Calculated properties

transition-state theory on r2SCAN+rVV10 with RPBE's prefactor gives a single Al adatom at a type-A step edge (square microfacet) of Co(0001) (remark: this method missed its lab check on barriers) a rate per path of descending the step by a hop (25 °C) of 5.2 s⁻¹, a rate per path of descending the step by a hop (100 °C) of 1100 s⁻¹, a rate per path of descending the step by a hop (250 °C) of 470000 s⁻¹ and a rate per path of descending the step by a hop (400 °C) of 1.4e+07 s⁻¹.